First-principles data

Na₂Se(111)/hexagonal CdS(0001)A heterostructure; r2SCAN+rVV10 with HSE06 band edges; Ev(Na₂Se) - Ev(CdS): -0.376 eV; Ec(Na₂Se) - Ec(CdS): 0.379 eV
YB₄(100)/Ag₂O₃(110) interface; r2SCAN+rVV10 (remark: this method failed a lab check: work of separation); work of separation W_sep: 5.86 J m-2
Ti₂C(111)/Ag₂SeO₄(001) interface; r2SCAN+rVV10 (remark: this method failed a lab check: work of separation); work of separation W_sep: 6.31 J m-2
Sc(0001)/LiCl(001); r2SCAN+rVV10 (remark: this method failed a lab check: a work of adhesion's change between two substrates); work of separation W_sep: 0.450 J m-2; W_adh (upper limit 2 × metal surface energy): 0.452 J m-2; contact angle: 134 °
Nb₅N₆(0001)/Pt₃Te₄(0001) interface; r2SCAN+rVV10; work of separation W_sep: 1.73 J m-2; shortest interatomic distance across the interface: 2.73 angstrom; V_CPD: -1.29 eV
Pd(111) on Sc2O3(110) (bixbyite structure); r2SCAN+rVV10 (remark: this method failed a lab check: a work of adhesion's change between two substrates); work of separation W_sep: 1.39 J m-2; W_adh (upper limit 2 × metal surface energy): 1.39 J m-2; contact angle: 105 °
Ge/Al0.125Ga0.875As on Ge(110); HSE06 + SOC (remark: this method failed a lab check: barrier for electrons); Ec(Al₀.₁₂₅Ga₀.₈₇₅As) - Ec(Ge): 0.0510 eV
P63/mmc SrIn2P2(0001) on P-3m1 BaMg2Sb2(0001); r2SCAN+rVV10 with HSE06 band edges; Ev(SrIn₂P₂) - Ev(BaMg₂Sb₂): 0.374 eV; Ec(SrIn₂P₂) - Ec(BaMg₂Sb₂): 0.211 eV